Calculated properties

Within DFT-r2SCAN, the Sc$_{2}$FeSi$_{2}$(010) surface (C2/m, no. 12) (film 5.9 angstroms in thickness) is found to have a magnetic moment per atom of 0.35 μB per atom.
the CuNb$_{2}$O$_{6}$(100) surface (P$\bar{1}$, no. 2) (film 3.6 angstroms in thickness) was studied in DFT-HSE06 (remark: not the ground state), where its magnetic moment per atom equals 0.11 μB per atom.
Mn3CoSi (P213) was studied in DFT-PBEsol, where its magnetic moment per atom equals 0.72 μB per atom.
Within DFT-r2SCAN, the Fe$_{4}$Rh$_{5}$Cu(101) surface (P4/mmm, no. 123) (film 11.7 angstroms in thickness) is found to have a magnetic moment per atom of 1.88 μB per atom.
the SrCuMnTe$_{3}$(010) surface (P2$_{1}$/m, no. 11) (film 8.3 angstroms in thickness) was studied in HISS, where its magnetic moment per atom equals 0.67 μB per atom.
Within DFT-PBEsol, Fe$_{16}$IrAu (C2/m, no. 12) is found to have a magnetic moment per atom of 2.14 μB per atom.
Within DFT-r2SCAN, BaIr (R$\bar{3}$m, no. 166) is found to have a magnetic moment per atom of 0.08 μB per atom.
Within TASK, CsAgRuBr3Cl3 (P1) is found to have a magnetic moment per atom of 0.22 μB per atom.
Within DFT-PBEsol, the CoPt$_{3}$Ni$_{3}$(010) surface (Imm2, no. 44) (film 9.0 angstroms in thickness) is found to have a magnetic moment per atom of 0.75 μB per atom.
the Pd$_{2}$NiAu(110) surface (P4/mmm, no. 123) (film 5.9 angstroms in thickness) was studied in DFT-r2SCAN, where its magnetic moment per atom equals 0.42 μB per atom.
Within mBEEF, Co2Pt2Cu5 (Imm2) is found to have a magnetic moment per atom of 0.48 μB per atom.
the PdNi$_{5}$(11$\bar{2}$0) surface (P$\bar{6}$m2, no. 187) (film 3.8 angstroms in thickness) was studied in vdW-DF-C09, where its magnetic moment per atom equals 0.67 μB per atom.